Computed values

With HSE, we obtain for TiGe (space group P213) (remark: without LO-TO splitting) a highest zone-center phonon frequency of 306 cm⁻¹.

Calculations on In5NP2As2 (space group R3m) (ε_biax = -2.4% in the (0001) plane) with GFN1-xTB (tight binding) (remark: without LO-TO splitting) yield a highest zone-center phonon frequency of 446 cm⁻¹.

With r²SCAN, we obtain for Ba4SnSiS8 (space group Pm) (remark: without LO-TO splitting) a highest zone-center phonon frequency of 519 cm⁻¹.

With GGA-PBEsol, we obtain for Hf3TiC4 (space group Pmmm) (remark: without LO-TO splitting) a highest zone-center phonon frequency of 705 cm⁻¹.

Calculations on B20 PtAl with r²SCAN (remark: without LO-TO splitting) yield a highest zone-center phonon frequency of 341 cm⁻¹.

Calculations on δ-tungsten carbide ([0001], [11-20] shear strain component = +6.75%) with r²SCAN (remark: without LO-TO splitting) yield a highest zone-center phonon frequency of 682 cm⁻¹.

With GGA-PBEsol, we obtain for Cu2In4SbPTe4 (space group C222) (remark: without LO-TO splitting) a highest zone-center phonon frequency of 294 cm⁻¹.

With PET-OMat-S (machine-learned potential), we obtain for In5P4As (space group R3m) (remark: without LO-TO splitting) a highest zone-center phonon frequency of 314 cm⁻¹.

Calculations on Bi2SSeTe (space group P21/m) with LDA (remark: without LO-TO splitting) yield a highest zone-center phonon frequency of 229 cm⁻¹.

Calculations on Ag4Au2TaNbS8 (space group P-4m2) (-3% biaxial strain in (001), no Poisson relaxation) with HSE (remark: without LO-TO splitting) yield a highest zone-center phonon frequency of 403 cm⁻¹.

Calculations on BaCu2GeS4 (space group P3121) (ε_biax = +0.8% in the (0001) plane) with r²SCAN (remark: without LO-TO splitting) yield a highest zone-center phonon frequency of 385 cm⁻¹.

With GGA-PBEsol, we obtain for Ti3NiPd2Ge3 (space group Amm2) (+3% uniaxial strain along [100]) (remark: without LO-TO splitting) a highest zone-center phonon frequency of 282 cm⁻¹.

Calculations on Cu2Ge4Sb5As (space group Cm) with SevenNet-0 (machine-learned potential) (remark: without LO-TO splitting) yield a highest zone-center phonon frequency of 228 cm⁻¹.

With r2SCAN+D3(BJ), we obtain for Ca2GeI6 (space group R-3m) (on the lattice of Sr2GeI6) (remark: without LO-TO splitting) a highest zone-center phonon frequency of 217 cm⁻¹.

Calculations on Mg2AgInS4 (space group Cm) with r²SCAN (remark: without LO-TO splitting) yield a highest zone-center phonon frequency of 382 cm⁻¹.

With GGA-PBEsol, we obtain for HfZrB2 (space group P4/mmm) (remark: without LO-TO splitting) a highest zone-center phonon frequency of 557 cm⁻¹.